Calculated properties

insertion channel of the gas-phase SiHCl + RhH(CO)₄ reaction leading to Rh(SiH₂Cl)(CO)₄ by ωB97X-D3(BJ) → internuclear separation of the reacting Rh–H bond in the first reactant 1.58 Å, Mayer bond order of the reacting Rh-H bond in the first reactant 0.78, Hirshfeld partial charge on the Rh atom of the first reactant 0.16 e
ligand redistribution RhHCl₂(g) + BH₃(g) → RhH₂Cl(g) + BH₂Cl(g) by ωB97X-D3(BJ) → Rh-H bond length in the first product (bond formed by the reaction) 1.50 Å, Mayer bond order of the first product's new rhodium–hydrogen bond 0.96, partial atomic charge (Hirshfeld) on Rh in product 1 0.34 e
transition state of the gas-phase abstraction reaction between RhH(CO)₄ and CF₃ to give Rh(CO)₄ and CHF₃, doublet path by ωB97X-D3(BJ) → breaking Rh–H bond length 1.59 Å, Mayer bond order of the breaking Rh–H bond 0.71, r_C–H (forming bond) 2.12 Å, Mayer bond order (MBO) of the C–H bond being formed 0.10